| formula | symmetry | case | theory | remark | isotropic component of the tin-119 hyperfine tensor [MHz] | axial component b of the tin-119 hyperfine tensor (A∥ = A_iso + 2b) [MHz] |
|---|---|---|---|---|---|---|
| rutile SnO2 | No. 136 | indium–indium complex (InSn–InSn), charge 0, spin 1, about Cs symmetry, nucleus: Sn with 6 O at 2.01 to 2.18 Å, 3.96 Å from the atom with the most spin | HSE06 | the isotropic part lacks core polarization | 51.3 | 2.17 |